{"formula": "(101̄0)-oriented ThAl₃ surface", "sg": "P6₃/mmc", "xc": "r²SCAN", "surface energy per unit area [J/m^2]": 1.26}
{"formula": "(100)-oriented BaZnIn₃ surface", "sg": "I4mm", "xc": "r²SCAN", "surface energy per unit area [J/m^2]": 0.68}